Computed values

formula; symmetry; system; method; remark; result
TiZr3N; C2/m; -; PBEsol; -; density of states within about 0.4 eV of the Fermi level 0.986 states/eV per atom
Y2Zr2BiSb; Cmcm; -; PET-OMat-S (machine-learned potential); -; volume 26.0 Å³ per atom
GaZnTiZr (100); I-4m2; film thickness 4.1 Å; PET-MAD-S 1.6 (machine-learned potential); -; surface energy 1.70 J/m²
IrPd3Al4; R3; Ga substituting for Al (next to 6 Al, 2 Ir and 5 Pd), 1 in 16; PBEsol; -; density of states within about 0.4 eV of the Fermi level 0.386 states/eV per atom
Sn3BaO4; P-62c; Bi-on-Sn substitution, 1 in every 12 substituted; RS-DDH; doubtful: a hybrid seldom loses a moment, so this one has probably kept a false state from its start; "calculated widest gap near the Fermi level 1.395 eV; calculated gap between filled and empty levels 0.000 eV; net spin moment of the cell 0.000 μB; largest spin moment on one atom 0.000 μB"
Pb5Zn5Se8Te2; P1; As substituting for Se (site 8 of 8), 1 in 16; r²SCAN+SOC; doubtful: it includes the strain energy of another functional's geometry; substitution energy 1.78 eV
CaAuIn2; Cmcm; (110) surface, 8.4 Å film; v2-sregTM; -; work function 3.15 eV
Co2Ru3 (10-10); P-3m1; film thickness 6.8 Å; PBEsol; -; net magnetic moment 0.59 μB per atom
InPd2Ce (10-10); P63/mmc; film thickness 8.0 Å; r²SCAN; doubtful: the cells may be in different spin or electronic states, so their differences needn't come from the stated change; "density of states within about 0.2 eV of the Fermi level 2.107 states/eV per atom; spin polarisation near the Fermi level 69.60 %; largest spin moment on one atom 0.933 μB"
Ga4AuPd3Ca2; P-4m2; neutral antisite Au on the Ca sublattice, 30-atom supercell, elemental reference states; r²SCAN; -; formation energy 2.59 eV
ZrTiSe3Te; P3m1; Nb substituting for Ti, 1 in 4; rVV10; -; density of states within about 0.4 eV of the Fermi level 0.410 states/eV per atom
Sn2Ti3Zr3Si; P-62m; -; r²SCAN; -; density of states within about 0.4 eV of the Fermi level 0.559 states/eV per atom
AlZnLa; Imm2; neutral La vacancy (site 2 of 2), 24-atom host supercell; LDA; doubtful: the average over energy may be far from the value at the Fermi level itself, and can even change the other way; density of states within about 0.4 eV of the Fermi level 0.592 states/eV per atom
In2GaP2As; Cm; -; HSE06; -; calculated band gap 1.18 eV
Sn4S5SeTe2; Pm; -; rVV10; -; density of states within about 0.4 eV of the Fermi level 0.315 states/eV per atom
SrSn2; P-3m1; Bi substituting for Sn, 1 in 18; HSE06; -; calculated gap between filled and empty levels 0.000 eV